DFT results

Si substituting for Al at the Σ3 (112)[1-10] symmetric tilt grain boundary in L12 Al3Sc, 0.61 solute atoms per nm²
functional: DFT (r2SCAN)
remark: not checked against measurements
segregation energy from the same sort of site in bulk Al3Sc (negative if bound) (most stable site): -0.65 eV